Simulation summary

| Crystal | System | Theory | Remark | Restoring force on Ga(OH) at 13.3 fs [eV/Å] | Restoring force on Ga(OH) at 28.3 fs [eV/Å] | Restoring force on Ga(OH) at 44.8 fs [eV/Å] | Restoring force on Ga(OH) at 62.8 fs [eV/Å] | Restoring force on Ga(OH) at 86.8 fs [eV/Å] | Restoring force on Ga(OH) at 118.3 fs [eV/Å] |
|---|---|---|---|---|---|---|---|---|---|
| GaAs(110), with one OH on each top Ga and one H on each top As | recoil ejection of Ga(OH) from the surface, kick along the outward normal to the group Ga(OH) as a whole, which has 3 Ga-As bonds to the surface and whose Ga lies 1.94 Å below the highest atom, 1.35 nm² cell at 0 K, one trajectory after a recoil of 6.641 eV | r²SCAN molecular dynamics | may be off, as the trajectory didn't conserve energy well | 1.89 | 2.39 | 2.41 | 2.11 | 1.89 | 1.46 |